First-principles data

formula & symmetry & system & functional & result \\
\hline
SrIn2O4 & Pnma & - & r2SCAN & E_hull 0.0 meV per atom; cohesion energy 4.81 eV atom⁻¹; density 6.81 g/cm3 \\
bulk 2H-molybdenum disulphide & - & migration of the Ni interstitial, net charge 0 & HSE06 & migration energy barrier E_m parallel to the (0 0 1) plane 1.18 eV \\
tetragonal chalcocite (cuprous sulfide) & - & vacant Cu site, at the defect's most favorable μ limit & r2SCAN with HSE06 band edges & energy of formation for net charge 0 with the electron chemical potential at the VBM 1.05 eV; energy of formation for net charge -1 with the electron chemical potential at the VBM 1.12 eV \\
double perovskite CaO₆Sr₂W(101̄) & P2₁/c, No. 14 & outermost layer O, subsurface O, from the bulk band edges & HSE06 & electron affinity 2.13 eV \\